Calculated properties

Al<sub>2</sub>AsP (Pmn2<sub>1</sub>, #31) by MACE-MPA-0 (machine-learned potential) => formation energy -0.55 eV per atom
Cu<sub>2</sub>O<sub>4</sub>Sr (I4<sub>1</sub>/a, #88), [110], [001] shear strain component = +3.6% by DFT (PBEsol) (remark: doubtful: two programs disagree under PBEsol) => hole eff. mass (directional harmonic avg.) 5.002 m0
titanium(III) chloride, 2D sheet by DFT (LDA) => work function φ 5.33 eV
CoLiSnTi (F-43m, #216), in the LiTiRhSn lattice by DFT (PBEsol) => Voigt–Reuss–Hill shear modulus 53.01 GPa, VRH Young's modulus 131.9 GPa, second-order elastic constant C<sub>11</sub> 150.7 GPa, second-order elastic constant C<sub>12</sub> 53.66 GPa, second-order elastic constant C<sub>44</sub> 56.24 GPa